First-principles data

single Pb atom adsorbed on W(110)
functional: PBEsol
remark: the same calculation in r2SCAN+rVV10 missed its lab check on barriers
hopping diffusion barrier in the easiest direction: 0.327 eV

single B atom adsorbed on Rh(100)
functional: RPBE
remark: the same calculation in r2SCAN+rVV10 missed its lab check on barriers; the saddle lies beneath the surface
hopping diffusion barrier in the easiest direction: 1.174 eV

a single Pd adatom on Re(0001)
functional: PBEsol
remark: the same calculation in r2SCAN+rVV10 missed its lab check on barriers
hopping diffusion barrier in the easiest direction: 0.381 eV

a single Cu adatom on Al(111) with Zn in a quarter of its top layer
functional: PBEsol
remark: not checked against measurements; the added element's arrangement is assumed
hopping diffusion barrier in the easiest direction: 0.182 eV
barrier for exchange with a surface atom: 0.015 eV